First-principles data

amorphous In-Ga oxide (In:Ga = 1:2), In atom (bonded to 6 O at 2.09 to 2.26 Å), defect-free, quenched sample 6 / HSE06 on r2SCAN geometries (remark: such values missed their lab check, which had only other elements; a learned potential made the glass) / indium-115 quadrupolar coupling C_Q 158 MHz
the aqueous cleavage of the Ge-Si bond of Ge(SiH3)2F-SiH3 (a cluster model of SiGe) by OH⁻, 3 further explicit waters, etchant at 1 mol/L, associative path / r2SCAN-D4/SMD//B3LYP-D4 (remark: this method missed its lab check; no saddle was found, so a constrained structure stands in for it) / ΔG‡(TS2) with respect to the separated reactants for Ge–Si bond scission at 25 °C 96.3 kJ/mol
PtAl2 [Fm-3m], free-standing 0.46 nm diameter [110] nanowire, 4 atoms per repeat, as Al3Pt / PBEsol on rescaled r2SCAN geometries (remark: this method missed its lab check on elements' work functions) / electron work function 4.17 eV
the reaction Rh(MeCp)(chd)* → Rh(cyclo[CH2CHCHCHCHCH])(MeCp)* + H* on Rh(111), chd: 1,3-cyclohexadiene / harmonic transition-state theory on optB88-vdW//rev-vdW-DF2 (remark: the same calculation in rev-vdW-DF2 missed its lab check on barriers; an adsorbate's ring lies on the surface, and has nearly left its metal) / log10 of the site-normalized backward rate constant in s⁻¹ at unit coverages, 300 °C -11.9
amorphous In-Ga-Zn oxide (In:Ga:Zn = 1:3:6), Ga atom (bonded to 4 O; 2.48 Å from the defect) at interstitial H (charge -1; as a hydroxyl; nearest metals Zn at 2.5 Å, Ga at 2.5 Å, Zn at 2.5 Å, Ga at 2.7 Å and Zn at 3.0 Å) / HSE06 on r2SCAN geometries (remark: such values missed their lab check; a learned potential made the glass; metals trap two of the electrons, and in HSE06 such forms are almost never as stable as charge +1; includes a lasting rearrangement of the glass) / quadrupole interaction constant C_Q of the ⁷¹Ga nucleus 17.8 MHz
ZB InP, rhodium-on-indium substitution (Rh_In), charge-state-specific ground-state geometry / HSE06 (remark: the spin is unsure) / CTL (0/-1) referenced to the valence band edge, cell volume changed hydrostatically by -1.5% 0.802 eV / CTL (0/-1) referenced to the valence band edge, cell volume changed hydrostatically by +1.5% 0.772 eV / charge transition level ε(0/-1) relative to the VBM at -2% biaxial strain in the (001) plane, most favorable defect orientation 0.803 eV / charge transition level ε(0/-1) relative to the VBM at +2% biaxial strain in the (001) plane, most favorable defect orientation 0.769 eV / ε(0/-1) − E_VBM for the lowest-energy orientation under [110] uniaxial stress at -1% strain 0.779 eV / ε(0/-1) − E_VBM for the lowest-energy orientation under [110] uniaxial stress at +1% strain 0.783 eV
InGaZnO4 [P2/m], W on In's site next to a vacancy of Zn, Ga and Zn ordered in rows, charge 0, spin 1/2, on the In site with 6 O at a mean 2.19 Å, about C1 symmetry, nucleus: In with 6 O at 2.16 to 2.21 Å, 3.48 Å from the atom with the most spin / DD-PBE0 on HSE06 geometries (remark: sensitive to the k-mesh; rough, as it's sensitive to the k-mesh; the isotropic part lacks core polarization) / indium-115 isotropic HFC constant 113 MHz / ¹¹⁵In dipolar hyperfine coupling T (A∥ = A_iso + 2T) 1.88 MHz
adsorbed HCN → adsorbed CN + adsorbed H on θ-CuAl2(101) with Al/Cu termination / harmonic transition-state theory on RPBE//rev-vdW-DF2 (remark: a much lower path may exist) / lg(k_fwd/s⁻¹) at 200 °C 4.3 / lg(k_fwd/s⁻¹) at 300 °C 6.1 / lg(k_fwd/s⁻¹) at 400 °C 7.4 / log10 of the site-normalized backward rate constant in s⁻¹ at unit coverages, 300 °C 4.9 / log10 of the fraction of gas-phase collisions with the surface that lead to reaction at 300 °C -5.8
bare Ti(0001), O atom (in C2H3O; bonded to C, and to 3 Ti of the surface) of reacted acetic acid (split into C2H3O (on Ti) and OH (on Ti)), coverage 0.84 per nm² / r2SCAN+rVV10 (remark: other products may be lower) / bond length d(O-C) 1.41 angstrom / closest O–Ti contact distance to the surface 2.01 angstrom / d_max(O–Ti) to the surface 2.12 angstrom / height above the topmost non-hydrogen atom of the adsorbate-free surface 1.3 angstrom
F-43m InSb host with calcium incorporated at 3.12% of the indium lattice positions (4.5×10²⁰ cm⁻³), ordered neutral dopants, lattice constants fixed at pristine r2SCAN+rVV10 values / r²SCAN (remark: not checked against measurements) / average relative lattice constant change expected on relaxing the supercell 0.246 % / linear lattice strain per unit dopant concentration 5.45 Å³ / calculated change in Eg due only to the lattice strain from the dopants -0.045 eV
reaction Ir(hfac)(CO)2* → Ir(hfac)(CO)* + CO* on Ir(111) precovered with 4.3 C2H5 per nm², 1.61 nm² cell, hfac: hexafluoroacetylacetonate / rev-vdW-DF2 / d(Ir–C) at the transition state for the bond being cleaved 2.86 angstrom / magnitude of the imaginary frequency at the transition state in the rigid-slab approximation 112 cm^-1 / q_ads(TS), net Bader charge -0.58 e / ΔZPE‡ (forward) -0.02 eV
fluorinated monoclinic HfO2(-111), with 18.3 F per nm², reaction Hf(OH)3* + F* + H2O(g) → Hf(OH)4* + HF(g) at a top Hf atom (originally bonded to 6 F; already out on the surface, 6.3 Å from its lattice site), in a rebuilt form of the surface, 1.31 nm² cell / RPBE//r2SCAN+rVV10 (remark: not checked against measurements; a state is an ion pair, not a neutral adsorbed molecule; a state may be metastable; includes a rearrangement of the surface; the surface has many rebuilt forms, and lower ones may exist; the surface is metastable, as it has a lower form) / reaction energy of ligand uptake 0.32 eV
orthorhombic NiSi [Pnma, No. 62], scandium-on-silicon substitution (Sc_Si), rich limits from the elemental reference phases or the onset of spontaneous vacancy formation, neglecting secondary compound phases / RPBE on r2SCAN geometries (remark: not checked against measurements) / dissolution energy of Sc from bulk Sc (Ni-rich) -0.79 eV / dissolution energy of Sc from bulk Sc (Si-rich) 0.14 eV
amorphous In-Ga-Zn oxide (In:Ga:Zn = 4:2:3), O atom (bonded to 3 In and 1 Zn; 3.06 Å from the defect) at an O vacancy (charge 0; the missing O was bonded to 2 In and 2 Zn; nearest metals Zn at 1.8 Å, In at 1.9 Å, Zn at 2.1 Å, In at 2.4 Å and Ga at 3.4 Å) / r²SCAN (remark: such values missed their lab check; a learned potential made the glass) / ¹⁷O NMR quadrupolar coupling parameter C_Q 4.71 MHz / electric-field-gradient (EFG) asymmetry η 0.89
rock-salt MgO, vacancy–lithium complex (V_Mg–Li_Mg), charge 0, spin 1/2, about C2v symmetry, nucleus: O with 5 Mg at 2.00 to 2.06 Å, 3.07 Å from the atom with the most spin, mean of 2 alike / HSE06 / isotropic part of the ¹⁷O hyperfine tensor -3.00 MHz / anisotropic part b of the ¹⁷O hyperfine interaction (A∥ = a_iso + 2b) -2.44 MHz / eQV_zz/h at the ¹⁷O nucleus 1.04 MHz / EFG asymmetry (Vxx − Vyy)/Vzz 0.30 / site spin magnetisation (Voronoi-cell integration) 0.013 electrons / p-orbital spin population in the atom's PAW sphere 0.011 electrons
cubic BN [F-43m, No. 216], nickel-on-boron substitution (Ni_B), total magnetization (μB): 2 for q = -1, 1 for q = -2 / HISS (remark: such values missed their lab check) / relaxation energy in charge state -1, from the equilibrium geometry of charge state -2 0.48 eV / HR factor, q = -1, starting at the q = -2 geometry 4.9 / effective phonon frequency ħΩ for charge state -1 in the -1/-2 configuration coordinate diagram 83 meV / relaxation energy in charge state -2, from the equilibrium geometry of charge state -1 0.47 eV / HR factor, q = -2, starting at the q = -1 geometry 4.8 / effective phonon frequency ħΩ for charge state -2 in the -1/-2 configuration coordinate diagram 81 meV
Ni2Al3 [P-3m1], In migration by the vacancy mechanism, starting from In on Ni's site and a vacancy of Ni, whose lowest pair has In moved to Al's site, rich limits set by the pure elements or spontaneous vacancies, ignoring other compounds / PBEsol on r2SCAN geometries (remark: the same calculation in r2SCAN missed its lab check; an upper bound; diffusion in real samples may be far faster) / Ni-rich activation energy for diffusion via equilibrium vacancies 3.73 eV / Al-rich activation energy for diffusion via equilibrium vacancies 2.18 eV
clean GaP(110), etch step *GaCl2 + HCl(g) → *GaCl2-Cl + H (on 1 P), where Cl is shared with Ga (HCl splitting its H-Cl bond; once the site has reacted with 2 HCl), 1.25 nm² surface cell / r2SCAN+rVV10 / bond distance of the new Ga–Cl bond in the final state 2.31 angstrom
bare Re(0001), ordered monolayer of the thiol C18H38S (R-SH → RS* + ½ H2, R = octadecyl), 5.08 molecules per nm², 1 per cell / rev-vdW-DF2 / number of tail bonds in the gauche conformation 0 per cell / average number of bonds formed with the substrate 3 per molecule / average S(molecule)–Re(surface) bond distance 2.58 angstrom
monoclinic ZrO2 [P21/c], Sc on Zr's site next to interstitial H, charge -1, spin 1/2, about C1 symmetry, nucleus: Zr with 7 O at 2.04 to 2.29 Å, 3.39 Å from the atom with the most spin / HSE06 (remark: hardly checked against measurements for such a metal; this charge is never the stable one; much of the isotropic part may be the PAW potential's error; the isotropic part is numerically unsure by about 3 MHz; the orbital term is left out, and may be large; the isotropic part lacks core polarization) / zirconium-91 principal hyperfine coupling (smallest in magnitude) 7.65 MHz / zirconium-91 principal hyperfine coupling (intermediate in magnitude) 11.3 MHz / largest-magnitude principal value of the ⁹¹Zr hyperfine tensor 13.2 MHz
zinc-blende CdTe [F-43m, No. 216], palladium-on-cadmium substitution (Pd_Cd) / G₀W₀@r2SCAN + r2SCAN+rVV10 relaxation energies (remark: spin-orbit coupling matters here, and is left out; less sure for a partly filled d or f shell; a charge may not be stable; not converged with the cell's size; not checked against measurements) / transition level ε(-/2-) measured from the VBM 1.76 eV
4H-SiC [P63mc], S on C's site next to interstitial C, 4H polytype, charge +1, spin 1/2, on the hexagonal site of C, about C1 symmetry, nucleus: C with 4 Si at 1.86 to 1.89 Å, 2.91 Å from the atom with the most spin / HSE06 / smallest-magnitude principal component of the carbon-13 HFC tensor 19.5 MHz / A(¹³C) principal value (second largest in magnitude) 19.8 MHz / ¹³C hyperfine tensor eigenvalue with the largest absolute value 27.7 MHz / core-polarization correction to the ¹³C Fermi-contact hyperfine coupling -2.14 MHz
ZB GaAs, palladium-on-gallium substitution (Pd_Ga), total magnetization (μB): 2 for q = +1, 3 for q = 0 / r²SCAN (remark: the spin is unsure; such barriers missed their lab check, and real ones can be far lower) / ΔEb for h⁺ capture (Marcus), initial charge state 0 0.00 eV
gaseous RhCl2(NH2), name: amidodichlororhodium / binary-encounter-Bethe (BEB) theory on G0W0 levels//ωB97X-D3(BJ) (remark: not checked against measurements; a ground state's spin is unsure) / Maxwellian-averaged ionization rate coefficient at an electron temperature of 2 eV 5.1e-16 m³/s / Maxwellian-averaged ionization rate coefficient at an electron temperature of 3 eV 4e-15 m³/s / Maxwellian-averaged ionization rate coefficient at an electron temperature of 5 eV 2.4e-14 m³/s / Maxwellian-averaged ionization rate coefficient at an electron temperature of 10 eV 1.2e-13 m³/s